Calculated properties

Calculations on dissociative ionization of gaseous SbH2(NiPr2) by electron impact to give SbH2, rearranged NiPr2⁺ and 2 outgoing electrons with B2GP-PLYP-D3(BJ)//ωB97X-D3(BJ) (remark: not checked against measurements) yield a thermodynamic threshold (T = 0 K) of 6.59 eV.

With GGA-PBEsol, we obtain for the band of the symmetric C-H stretch of CH3 bonded to Si (the lower in wavenumber of 2 such; one mode per cell) at the reacting site after the step O-H* + HfCl4 → O-HfCl3* + HCl on α-cristobalite SiO2(101) surface with 2.4 trimethylsiloxy and 2.4 OH groups per nm² (A_cell = 1.6 nm²) (remark: not checked against measurements; one of several forms of this termination; the product may have lower forms; rough, from few k-points) an integrated IR absorption intensity per cell, summed over both in-plane polarisations of 58 km/mol.

With PBEsol ΔSCF on r²SCAN geometries, we obtain for an added N atom (bonded to 1 Al at 1.93 Å, 2 Hf at 2.05 to 2.06 Å and 1 Ti at 2.23 Å; 1.7 Å into the monoclinic HfO2(001) from the electrode's outer plane) at N on O's site (1.7 Å into the monoclinic HfO2(001) from the electrode's outer plane) in a stack of monoclinic HfO2(001) between Ti3AlC(001) electrodes (remark: atoms' shifts narrowly missed their lab check; one small model of the interface; atoms move off their sites; the stack's own moments are left out; the oxide's binding energies are probably too high) a Fermi-level-referenced N 1s binding energy (calibrated with one measured line) of 396.82 eV.

Calculations on the reaction Co(iPr-amd)2(g) + 9/5 SiH(CH3)3(g) → Co(s) + 9/5 Si(CH3)3(N(C(CH3)(NCH(CH3)2))(CH(CH3)2))(g) + 2/5 HCN(g) + 6/5 CH4(g) (iPr-amd: N,N'-diisopropylacetamidinate) with optB88-vdW//rev-vdW-DF2 (remark: this method missed its lab check, putting depositions too far uphill) yield a reaction energy (electronic) of -2.07 eV, a Gibbs free energy of reaction at 200 °C and 1 bar partial pressure of each gas of -2.33 eV, a Gibbs free energy of reaction at 300 °C and 1 bar partial pressure of each gas of -2.40 eV and a Gibbs free energy of reaction at 400 °C and 1 bar partial pressure of each gas of -2.47 eV.

With r²SCAN on r²SCAN+rVV10 geometries, we obtain for the reaction W-O + H2S → W-SH + H-O of one molecule with one W-O bond in WO3 in the amorphous state (one bond chosen as representative, 1.81 Å long, coordination 4 O at the attacked W and 2 W at the leaving O, angle at that O 124°) (remark: the same calculation in r2SCAN+rVV10 missed its lab check on reaction energies; a learned potential made the glass; its cells are open ones, with large voids; the search is unsure in glasses with a metal; the attacked bond doesn't fully break) a reaction energy ΔE referenced to the isolated molecule and the bare glass, negative if favorable of 0.48 eV.

Calculations on Si3N4 (P31c) (α-Si3N4 prototype, [0001] shear on (11-20), all other stresses held at zero) with GGA-PBEsol (remark: the same calculation in r2SCAN missed its lab check; the indices depend on the axes' setting, which may be turned 180° about c from the usual one) yield a theoretical shear strength at the first true-stress peak of 28.1 GPa.

With r²SCAN+rVV10//rev-vdW-DF2, we obtain for Rh(acac)3* on Rh(111) with 15.9 Zn* per nm² (1.57 nm² cell, acac: acetylacetonate) (remark: the same calculation in rev-vdW-DF2 missed its lab check on clean surfaces; the slab's lower magnetic state isn't used) an adsorption energy, with more negative values meaning stronger binding of -0.66 eV.

With harmonic transition-state theory on optB88-vdW//rev-vdW-DF2, we obtain for the reaction Ru(C6H6)(chd)* + O* → Ru(C6H6)* + cyclo[CH(O)CH2CH2CHCHCH]* on Ru(10-15) (chd: 1,3-cyclohexadiene) (remark: the same calculation in rev-vdW-DF2 missed its lab check on barriers; an adsorbate's ring lies on the surface, and has nearly left its metal; only an estimate, as no saddle converged) a log10 of the site-normalized forward rate constant in s⁻¹ at unit coverages, 200 °C of -5.6, a log10 of the site-normalized forward rate constant in s⁻¹ at unit coverages, 300 °C of -2.2 and a log10 of the site-normalized forward rate constant in s⁻¹ at unit coverages, 400 °C of 0.2.

Calculations on NHNH(a) → 2 NH(a) over Pt(111) with harmonic transition-state theory on r²SCAN+rVV10//rev-vdW-DF2 (remark: the same calculation in rev-vdW-DF2 missed its lab check on barriers) yield a log10 k_fwd (s⁻¹) at 200 °C of -1.4, a log10 k_fwd (s⁻¹) at 300 °C of 1.2, a log10 k_fwd (s⁻¹) at 400 °C of 3.0, a base-10 logarithm of the per-site reverse rate constant in s⁻¹ at 300 °C and unit coverages of -11.6 and a log10 of the reactive sticking probability at 300 °C of -0.1.

Calculations on a Ge dangling bond (backed by three O) near the interface of GeO2 on Ge(001) (3.7 Å into the amorphous GeO2 from interface 2, total charge 0, reaction: Ge• + H2O → Ge-OH + H) with HISS + transition-state theory with a kT/h prefactor (remark: one path at one site in one model; the released atom ends up bonded, not free; not checked against measurements) yield a log10(k_reverse [s⁻¹]) at 125 °C, incl. ZPE of -7.9 and a log10(k_reverse [s⁻¹]) at 400 °C, incl. ZPE of 0.8.

Calculations on W on Hf's site next to interstitial H in HfZrO4 (Pc) (polar orthorhombic phase, Hf and Zr in alternate (001) planes, charge -1, C1 symmetry, local vibrational mode: the highest of 3, mainly a stretch of W-H) with r²SCAN yield a fraction of the mode's kinetic energy localized on the defect's H atom of 0.99.

With DD-PBE0 on HSE06 geometries, we obtain for a defect pair of substitutional Ge and substitutional Mg in diamond (C) (charge -1, spin 1/2, about Cs symmetry, nucleus: Mg with 9 C at 1.81 to 2.22 Å and 1 Ge at 2.25 Å, part of the defect, 1.81 Å from the atom with the most spin) a magnesium-25 quadrupole coupling constant eQV_zz/h of -17.0 MHz and a net unpaired spin inside the atomic Voronoi polyhedron of 0.022 electrons.

With r²SCAN on HSE06 geometries, we obtain for Mn on Ga's site in zinc-blende GaAs (F-43m) (charge 0, spin 2, about C3v symmetry, nucleus: Mn with 4 As at 2.50 to 2.52 Å, part of the defect and with the most spin) a net unpaired spin inside the atomic Voronoi polyhedron of 4.435 electrons.

With DD-RSH-CAM, we obtain for a vanadium dopant on a Mg site in ordered Mg0.5Zn0.5Se (P-4m2) (alloy with ordered site occupancies) a nearest-neighbour V–Se distance, charge state +1 of 2.45 Å, a Δr(V) from the lattice site, q = +1 of 0.00 Å, a nearest-neighbour V–Se distance, charge state 0 of 2.57 Å and a Δr(V) from the lattice site, q = 0 of 0.12 Å.

Calculations on an O atom (of a hydroxyl; neighbours Zn at 2.01 Å (which has 4 O), Zn at 2.08 Å (5 O), In at 2.25 Å (5 O); H at 0.991 Å; 0.99 Å from the defect) at interstitial H (charge +1; as a hydroxyl; nearest metals Zn at 2.4 Å, In at 2.8 Å, Zn at 2.8 Å, Zn at 2.8 Å and In at 2.9 Å) in a-In-Zn-O (cation ratio In:Zn = 1:5) (1 eV smearing, energy calibration from the experimental ZnO peak position) with r²SCAN with half a core hole (remark: not checked against measurements; a learned potential made the glass; includes a lasting rearrangement of the glass) yield a maximum cross-section σ_max of the 1st of 2 O K-edge absorption peaks of 0.87 Mb and a cross section at the 2nd of 2 maxima in the O K-edge NEXAFS of 1.28 Mb.

With HSE06 on r²SCAN geometries, we obtain for phosphorus-doped CdTe (F-43m) with a dopant concentration of 9.0×10²⁰ atoms/cm³ (6.25% of the tellurium replaced) (periodic dopant array, charge state q = 0, cell fixed to the undoped r2SCAN+rVV10 lattice, no SOC) (remark: not checked against measurements) a number of free holes per dopant atom of 1 and a calculated undoped band-gap energy E_g0 of 1.541 eV.

With rev-vdW-DF2, we obtain for Al(CH3)2 adsorbed on Al/Co-terminated CoAl(110) precovered with 6.6 CH3 per nm² (0.91 nm² cell) (remark: this method missed its lab check on clean surfaces; the layer rearranges into a higher form than its reference, and a lower one may exist; an adsorbed state may be short-lived) an E_f [reference phases: Al(s), CH4(g), H2(g)] of 0.58 eV and an adsorption energy difference from the bare surface (positive if weaker) of 0.65 eV.

Calculations on the sublimation In2(C8H15N2)2(Me)4(s) → In2(C8H15N2)2(Me)4(g) (C8H15N2 has SMILES CC(C)(C)N=C1CCC[N-]1) (molecular crystal, P21/c symmetry, primitive-cell Z = 4, hypothetical structure with the Al analogue as template) with rev-vdW-DF2 (remark: this method missed its lab check on differences between like compounds; the real compound may be bridged, and far less volatile; this functional's sublimation energies depend on the pseudopotentials) yield a sublimation energy excluding zero-point and thermal contributions of 141.5 kJ/mol, a Δ_subH at 298 K (approximated by static Δ_subE − 2RT) of 136.5 kJ/mol, a rigid-molecule static sublimation energy (in-crystal molecular geometry) of 149.6 kJ/mol and a molecular relaxation energy (gas-phase minimum minus isolated molecule at its crystal geometry) of -8.2 kJ/mol.

Calculations on Mn on Ga's site next to Si on Ga's site in wurtzite GaN (P63mc) (charge +1, spin 2, about Cs symmetry, nucleus: Ga with 4 N at 1.94 to 1.96 Å, 3.16 Å from the atom with the most spin, mean of 2 alike) with HSE (remark: the isotropic part lacks core polarization) yield an A_iso(⁶⁹Ga) of 14.3 MHz and a ⁶⁹Ga anisotropic hyperfine parameter b (A∥ = a + 2b) of 0.91 MHz.

With r²SCAN-D4//rev-vdW-DF2, we obtain for solid Mn(C5H5)(C3H2F2)(CO)2 (C3H2F2 has SMILES C=C=C(F)F) (P-1 molecular crystal with 2 formula units in the primitive unit cell) (remark: the same calculation in rev-vdW-DF2 missed its lab check on differences between like compounds; melting and decomposition are ignored; this method overstates metal-organics' vapor pressures, on average over tenfold) a log10 of the vapor pressure in Pa at 0 °C of 0.1, a log10 of the vapor pressure in Pa at 25 °C of 1.4, a log10 of the vapor pressure in Pa at 50 °C of 2.5, a log10 of the vapor pressure in Pa at 100 °C of 4.3 and a T_sub(P_vap = 1 Torr) of 313 K.

With optB88-vdW//rev-vdW-DF2, we obtain for the reaction SiH3Cl* → SiH3* + Cl* on Ni/Si-terminated NiSi(111) precovered with 6.9 Cl per nm² (lateral cell area: 1.16 nm²) (remark: not checked against measurements; the layer rearranges into a higher form than its reference, and a lower one may exist) a reaction energy E_rxn, non-interacting separate adsorbates of 0.05 eV.

With CCSD(T)//ωB97X-D3(BJ), we obtain for the gas-phase abstraction pathway from Ga(CH3)3 + CF3 to Ga(CH2)(CH3)2 + CHF3 an enthalpy change of the reaction at 298 K of -33.3 kJ/mol.

Calculations on a Zn atom (bonded to 4 O; 2.38 Å from the defect) at an O vacancy holding two H (charge +2; as one H on metal and a hydroxyl; the missing O was bonded to 3 In and 1 Zn; nearest metals In at 2.1 Å, In at 2.2 Å, Zn at 2.7 Å, In at 2.7 Å and Zn at 2.9 Å) in amorphous indium gallium zinc oxide with an atomic ratio of In:Ga:Zn = 3:1:1 with LAK on r²SCAN geometries (remark: such values missed their lab check; a learned potential made the glass) yield a ⁶⁷Zn C_Q of 21.4 MHz.

Calculations on a surface O atom (bonded to H and 2 Al, and to Al of the adsorbate; donating 2 H bonds to O; level with the adsorbate-free surface's top heavy atom; one of 2 alike) beside the adsorbed product of the step O-AlMe(OiPr)* + O3 → O-Al(OiPr)(OOOMe)* (earlier: AlMe2(OiPr) monomer binds at O-H and loses Me as CH4) on hydroxyl-terminated α-Al2O3(0001) at a bridging OH coverage of 15.3 nm⁻² (adsorbed at an areal density of 0.73/nm²) with PBEsol ΔSCF on r²SCAN+rVV10 geometries (remark: its lab check passed, but had no case like this; the product may have lower forms) yield an O 1s binding energy (referenced to the vacuum level of the adsorbate-free surface, calibrated to one measured line) of 536.03 eV and an oxygen 1s core-electron binding energy shift (ΔCEBE) from the same level in the substrate of 1.69 eV.

Calculations on randomly placed Ar atoms on Al sites in Al (Fm-3m) (2.9 per 100 lattice sites, atoms at rest, averaged over directions) with LDA + Kubo-Greenwood on PBEsol geometries (remark: many defects may have changed form on relaxing) yield an electrical resistivity in the T → 0 limit of 9.3 micro-ohm cm and a residual resistivity per unit defect concentration of 3.2 μΩ cm per % of sites.

Calculations on bond cleavage in SiH2I2* giving SiH2I* + I* on Si-terminated C54-TiSi2(111) after preadsorption of 10.3 Cl atoms nm⁻² (lateral cell area: 1.36 nm²) with optB88-vdW//rev-vdW-DF2 (remark: the same calculation in rev-vdW-DF2 missed its lab check on clean surfaces' barriers; the surface itself rearranges; the layer rearranges into a lower form than its reference; the layer has a lower arrangement that the search missed; the barrier may be too high, as the path starts above the reactants' lowest state; counts from the reactant's rearranged layer; the top may be too high, as its layer is in a higher form than the reactant's; may include a further rebuilding of the surface; no saddle was found on the path) yield a proposed-path barrier height above the adsorbed initial state of 2.39 eV.

Calculations on solute La atoms in Nb (Im-3m) with optB86b-vdW on r²SCAN geometries (remark: the same calculation in r2SCAN missed its lab check on differences between solutes) yield an equilibrium activation energy for diffusion by the vacancy mechanism, relative to its most stable site of 2.95 eV.

With r²SCAN, we obtain for a Zn atom (bonded to 4 O; 3.41 Å from the defect) at an O vacancy holding one H (charge +1; as H on metal; the missing O was bonded to 1 Ga and 3 Zn; nearest metals Zn at 1.7 Å, Zn at 2.1 Å, Zn at 2.2 Å, Ga at 3.0 Å and Zn at 3.4 Å) in a-Ga-Zn-O (cation ratio Ga:Zn = 1:5) (remark: such values missed their lab check; a learned potential made the glass) a ⁶⁷Zn C_Q of 19.4 MHz and an EFG tensor asymmetry of 0.30.

Calculations on substitutional Re on the Hf site in amorphous Hf41Si11N48 (mean value over the sites sampled) with r²SCAN (remark: not checked against measurements; a learned potential made the glass; the electronic state varies in some hops; some hops don't start from their lowest state; some hops end in hardly any well; sites were chosen for an easy hop of the host's atom) yield a migration barrier into a neighboring Hf vacancy of 1.61 eV and a difference in vacancy-mediated diffusion activation energy from Hf self-diffusion, taken as barrier difference less vacancy binding energy of 0.29 eV.

Calculations on the etch step *TaOF + *F → TaOF2(g) (the Ta is an adatom, and takes F from the terrace) on Ta(110) with 3.3 F per nm² on its terrace (1.23 nm² cell) with r²SCAN+rVV10 (remark: the open-shell product is less sure) yield a zero-point energy correction to the reaction energy, products separated of -0.03 eV.

With r²SCAN+rVV10, we obtain for a shorted ferroelectric capacitor whose RuO2(101) electrodes meet the P4mm PbZr0.5Ti0.5O3(001) film with their O planes (11 cation planes thick, ending in (Zr,Ti)O2, ordered alloy, rutile RuO2 strained to fit the film, abrupt single-domain model, at the interface that the polarization points away from) (remark: not checked against measurements; the electrode is strained by up to 5.5%; an electrode reconstructed; the film reconstructed here) a d(outermost film cations–first electrode plane) of 2.01 Å, an out-of-plane buckling of the electrode's atomic layer adjacent to the film of 0.45 Å, a net Bader charge on the half of the electrode adjacent to the interface of 0.78 e/nm², a mean O Bader charge (outermost O sites of the film) of -1.15 e and a maximum height of the film's O atoms above its outermost cation plane of 1.11 Å.

Calculations on the reaction Ni(cyclo[CCHCHCHCH])* → Ni* + cyclo[CCHCHCHCH]* on Al-terminated NiAl(100) with r²SCAN+rVV10//rev-vdW-DF2 (remark: the same calculation in rev-vdW-DF2 missed its lab check; the saddle has no imaginary mode on a rigid slab) yield an energy barrier for the surface reaction from the adsorbed initial state of 0.61 eV.